## Fe₆TiSi₆ (space group P6/mmm, hexagonal)
r²SCAN results
logarithmic volume derivative of the magnetic moment: 1.20
bulk modulus B: 168 GPa

## Pd₅Ni (space group P6̄2m, hexagonal)
r²SCAN results
logarithmic volume derivative of the magnetic moment: 0.12
bulk modulus B: 177 GPa

## PdRh₃V₂ (space group Cmmm, orthorhombic)
r²SCAN results
logarithmic volume derivative of the magnetic moment: 4.17
bulk modulus B: 240 GPa

## PtNi₆ (space group C2/m, monoclinic)
r²SCAN results
logarithmic volume derivative of the magnetic moment: 0.76
bulk modulus B: 214 GPa

## AuPd₆Cr₂ (space group Fmmm, orthorhombic)
r²SCAN results
logarithmic volume derivative of the magnetic moment: 0.67
bulk modulus B: 164 GPa

## InRhTiMg (space group P4mm, tetragonal)
r²SCAN results
logarithmic volume derivative of the magnetic moment: 5.77
bulk modulus B: 86.1 GPa

## CoLa₂Ge₃ (space group P6/mmm, hexagonal)
r²SCAN results
logarithmic volume derivative of the magnetic moment: 1.56
bulk modulus B: 80.8 GPa

## IrAg₆F₁₂ (space group R3̄, rhombohedral)
r²SCAN results
logarithmic volume derivative of the magnetic moment: 0.00
bulk modulus B: 55.1 GPa